Calculated properties

Crystal, Space group, Functional, Depth of the opposite-spin VBM below the overall VBM [eV], Energy of the other spin channel's band edge above the conduction band minimum [eV]
C12H16Cl2CuN4O4, #14, r²SCAN+rVV10, 0.31, 0.48